{"formula": "alpha-aluminum(III) oxide", "sg": "R-3c", "case": "Ta_Al, total magnetization (μB): 1 for q = -3, 0 for q = -4, metastable minimum for q = -3", "xc": "r²SCAN", "remark": "one charge is never the lowest (negative U); an unsure charge correction; such values missed their lab check", "structural relaxation energy of the q = -3 state from the atomic positions of the q = -4 state [eV]": 1.16, "Huang–Rhys factor on the q = -3 potential energy surface, starting from the q = -4 structure": 23, "effective phonon energy at charge -3, -3/-4 configuration coordinate [meV]": 39, "structural relaxation energy of the q = -4 state from the atomic positions of the q = -3 state [eV]": 1.17, "Huang–Rhys factor on the q = -4 potential energy surface, starting from the q = -3 structure": 24, "effective phonon energy at charge -4, -3/-4 configuration coordinate [meV]": 39}
{"formula": "hydroxylated wurtzite ZnO(0001), with 5.6 bridging OH per nm²", "case": "C atom (in C5H14NOSn; bonded to H, 2 C and Sn) of the adsorbed product of the step O-Sn(iPr)(NMe2)2* + H2O → O-Sn(iPr)(NMe2)(OH)* + HNMe2 (earlier: Sn(iPr)(NMe2)3 binds at O-H and loses NMe2 as HNMe2), coverage 0.92 per nm²", "xc": "r²SCAN ΔSCF on r²SCAN+rVV10 geometries", "remark": "not checked against measurements; the slab has an unscreened polarization field; the product may have lower forms", "core-level C 1s binding-energy shift (relative to C bonded to H, 2 C and Sn in gaseous Sn(iPr)(NMe2)3) [eV]": -2.23, "initial-state part of the C 1s shift (relative to C bonded to H, 2 C and Sn in gaseous Sn(iPr)(NMe2)3) [eV]": -1.32, "final-state (screening) part of the C 1s shift (relative to C bonded to H, 2 C and Sn in gaseous Sn(iPr)(NMe2)3) [eV]": -0.91}
{"formula": "rutile germanium(IV) oxide", "case": "Ga_Ge-Si_Ge, charge 0, spin 1/2, about Cs symmetry, nucleus: O with 1 Si at 1.83 Å and 2 Ge at 1.92 Å, 2.51 Å from the atom with the most spin, mean of 2 alike", "xc": "r²SCAN on HSE06 geometries", "remark": "in a test radical the isotropic part was over 25% off the all-electron value", "¹⁷O isotropic hyperfine coupling constant [MHz]": -10.1, "anisotropic part b of the ¹⁷O hyperfine interaction (A∥ = a_iso + 2b) [MHz]": -11.8}
{"formula": "third transition state in the aqueous cleavage of the Si-N bond of Si(NH2)(OH)2-NHSiH3 (a cluster model of silicon nitride) by HF with H3PO4", "case": "3 further explicit waters, etchant at 1 mol/L, its parts already together, associative path; at this point: Si-F forms and H transfer", "xc": "ωB97M-V/SMD//B3LYP-D4", "Wiberg index of the scissile Si–N bond to the leaving group": 0.48, "partial charge on the central Si from IAO population analysis [e]": 1.82, "IAO atomic charge on the departing N atom [e]": -0.93, "Wiberg bond index of the forming Si–F bond": 0.13}
{"formula": "initially unpassivated 4H-SiC(11-20) with 3.7 nm⁻² adsorbed Br", "case": "simulation cell with a 1.07 nm² cross-section parallel to the surface", "xc": "r²SCAN+rVV10", "remark": "from a provisional projection", "back-bond strength as mean ICOHP before modification, Si–C bonds that stay intact at surface Si bonding to 1 added Br [eV]": -8.46, "mean ICOHP of remaining silicon–carbon back bonds after the modification at surface Si attached to 1 added Br [eV]": -7.46}
{"formula": "SiO2 (amorphous, OH coverage 4.1 nm⁻²)", "case": "reaction O-H* + SiH3(NsBu2) → O-SiH3* + HNsBu2 (first ligand exchange; NsBu2 = di-sec-butylamido), calculated in a cell of 1.45 square nanometers", "xc": "r²SCAN+rVV10", "remark": "one patch of a glass that a learned potential made", "Δμ_⊥ per cell after the step vs. the surface before it (positive outward, any gas product removed) [e Å]": 0.09}
{"formula": "the reaction Cu(acac)* → Cu* + acac* on Al/Cu-terminated η2-CuAl(001) (axes b < c < a)", "case": "acac: acetylacetonate", "xc": "r²SCAN+rVV10//rev-vdW-DF2", "remark": "this method puts whole depositions too far uphill", "ΔE_rxn (species adsorbed separately) [eV]": 0.22}
{"formula": "a single Mn adatom at a close-packed step of Rh(100)", "xc": "transition-state theory on RPBE with PBEsol's prefactor", "remark": "the same calculation in r2SCAN+rVV10 missed its lab check on barriers", "hop frequency per pathway along the bottom of the step at 25 °C [s⁻¹]": 140000, "hop frequency per pathway along the bottom of the step at 100 °C [s⁻¹]": 4.5e+06, "hop frequency per pathway along the bottom of the step at 250 °C [s⁻¹]": 2.3e+08, "hop frequency per pathway along the bottom of the step at 400 °C [s⁻¹]": 2.1e+09}
{"formula": "freestanding Hf0.5Zr0.5O2 membrane with (001) faces and 6 cation layers, derived from the antipolar orthorhombic Pbca polymorph", "case": "indexed on a 10.0 × 5.2 × 5.1 Å cell, Hf and Zr in alternate planes, bare, doped with 2 N for O and 1 O vacancy per 53 Å² cell, dopants in the middle layers", "xc": "r²SCAN+rVV10", "remark": "not checked against measurements; the doped film is only metastable; includes a lasting rearrangement of the host", "average cation coordination of N": 4, "average bond length around nitrogen [Å]": 2.130, "avg. N partial charge (Bader) [e]": -1.68, "N–N nearest-neighbour separation [Å]": 3.48, "separation of the closest N–V_O pair [Å]": 6.11, "mean bond-vector change far from the dopant atoms [Å]": 0.14}
{"formula": "amorphous In-Zn oxide (In:Zn = 1:2)", "case": "Zn atom (bonded to 4 O; 2.77 Å from the defect) at an O vacancy (charge +2; the missing O was bonded to 3 Zn; nearest metals Zn at 2.1 Å, Zn at 2.2 Å, Zn at 2.8 Å, Zn at 2.8 Å and Zn at 3.2 Å)", "xc": "r²SCAN", "remark": "not checked against measurements; a learned potential made the glass; without the cell's charged background, about 0.2 eV higher per unit of positive charge; with the core hole its sign may differ", "Zn 1s binding energy shift without final-state effects, relative to the Zn average in the defect-free film [eV]": 0.21, "initial-state chemical shift of the Zn 1s XPS binding energy from the same atom's defect-free value [eV]": 0.12}
{"formula": "ZrS2-supported ZrSSe layer (S-Zr-Se upward) in AbC BaC registry", "case": "anion positions in capital letters, lowest plane first, strained to remove the lattice mismatch", "xc": "HSE06 on r²SCAN+rVV10 geometries", "remark": "not checked against measurements", "calculated E_gap [eV]": 1.30}
{"formula": "interstitial O near the interface of amorphous Al2O3 on amorphous In3GaZn2O8", "case": "2.6 Å into the amorphous In3GaZn2O8 from interface 2, bonded to 1 O + 1 Zn at charge +1, bonded to 1 Ga + 1 In + 1 Zn at charge -2", "xc": "HISS", "remark": "one site in one model; its depth differs with its charge; the same calculation in HSE06 missed its lab check", "0/-2 trap level above the valence band edge of amorphous In3GaZn2O8 [eV]": 1.83}
{"formula": "GaN(0001), with OH on three in four of the top Ga atoms and H2O on the rest", "case": "reaction O-H* + SiH3(NiPr2) → O-SiH3* + HNiPr2 (first ligand exchange), 1.05 nm² cell", "xc": "HSE06-D3(BJ)//r²SCAN+rVV10", "remark": "not checked against measurements; the polar slab has an unscreened field", "adsorption energy prior to reaction, negative for binding [eV]": -0.58, "ΔE_rxn from the separated reactants to the separated products, at the most favourable site found [eV]": -0.79}
{"formula": "polar Pca2₁ HfO2 with cation-site fractions of 3.12% Si and 3.12% Ce", "case": "unstressed, one Hf30SiCeO64 special quasi-random structure, single-domain, long axis labelled 1, positive 3 along the polarization relative to the fluorite parent phase", "xc": "PBEsol", "remark": "not checked against measurements; uncertain, as one strain is very soft", "piezoelectric charge constant d33 [pm/V]": -2.2, "piezoelectric charge constant d31 [pm/V]": -4.2, "piezoelectric charge constant d32 [pm/V]": -1.7, "piezoelectric charge constant d15 [pm/V]": -4.4, "piezoelectric charge constant d24 [pm/V]": 8.8}
{"formula": "reactant complex of the gas-phase protolysis Cu(dmap)2 + N2H4 → Cu(NH2NH)(dmap) + Hdmap", "case": "doublet; Hdmap: 1-dimethylamino-2-propanol, dmap: 1-dimethylamino-2-propoxide", "xc": "ωB97X-D3(BJ)", "ΔS(298 K, 1 bar) relative to separated reactants [J/(mol K)]": -161.4, "Hirshfeld charge of the first reactant fragment [e]": -0.05, "net spin population (α − β) on the first reactant moiety": 1.00}
{"formula": "monoclinic zirconium(IV) oxide", "case": "Tc_Zr, N↑ − N↓ equivalent to 1 μB at q = -2 and 2 μB at q = -3", "xc": "r²SCAN", "remark": "the spin is unsure; a lower electronic state was found; one charge is never the lowest (negative U); one vibration describes it poorly; one charge would lose its carrier to a band; the host also self-traps holes; from an extrapolated curve; such barriers missed their lab check, and real ones can be far lower", "non-radiative hole-capture barrier by Marcus theory, starting from charge state -3 [eV]": 0.82}